Computed values

- Mo3ReS8 [P-6m2], -1.2% biaxial strain in the (0001) plane: r2SCAN+D3(BJ) density of states within about 0.4 eV of the Fermi level 0.242 states/eV per atom, energy relative to the unstrained cell 3.293 meV/atom, mean in-plane stress, positive in tension -2.558 GPa